Calculated properties

DFT-r2SCAN run on Pmmn Cu3Al(100) under a thin melt-quenched TiN layer, layer of 43 atoms per nm², mean of 2 samples, 92 Å² surface cell, with the a axis shorter than b (remark: a learned potential made the layer) finished: average Al-N bonding distance, added atoms to substrate atoms = 2.03 angstrom, average Al-Ti bonding distance, added atoms to substrate atoms = 2.98 angstrom, average Cu-N bonding distance, added atoms to substrate atoms = 2.19 angstrom, average Cu-Ti bonding distance, added atoms to substrate atoms = 2.85 angstrom
DFT-r2SCAN run on Pmmn Cu3Al(100) with one adsorbed N atom per cell, 92 Å² surface cell, with the a axis shorter than b finished: average Al-N bonding distance, added atoms to substrate atoms = 1.81 angstrom, average Cu-N bonding distance, added atoms to substrate atoms = 1.85 angstrom